compound, system, functional, remark, C 1s core-level shift with respect to C bound to 3 H and one C in gas-phase dimethylaluminum isopropoxide (DMAI) [eV]
amorphous SiO2 with 4.1 Si-CH3 per nm², "C atom (bonded to 3 H and C; C-C 1.50 Å) of intact adsorbed AlMe2(OiPr), coverage 0.69 per nm²", PBEsol ΔSCF on r2SCAN+rVV10 geometries, "not checked against measurements; one small patch, and a learned potential made the glass", -0.97